Crystal & Symmetry & Functional & Mean Nb-site bond distance (CN = 8) [Å] \\
\hline
TaNb$_5$ & P2/m, No. 10 & LDA & 2.813 \\
Nb4S3Te5 & Pm & r²SCAN+D3(BJ) & 2.870 \\
Hf2NbNiSi4 & Pm & r²SCAN & 2.758 \\
HfZrNb$_2$O$_8$ & P2/m, No. 10 & GGA-PBE & 2.173 \\